Q: What does r2SCAN give for γ-CuMoO4 (space group P-1)?
A: The hole mass (at 39° from c) is 13 m_e and the hole mass (at 26° from the normal to the ac plane) is 30 m_e.

Q: What does r2SCAN give for Sr2AuZn (space group P2_1/m)?
A: The electrons per atom (filled shells, Au 5d) is 9.8, the band centre from the Fermi level (filled shells, Au 5d) is -4.76 eV, the electrons per atom (filled shells, Zn 3d) is 10 and the band centre from the Fermi level (filled shells, Zn 3d) is -7.52 eV.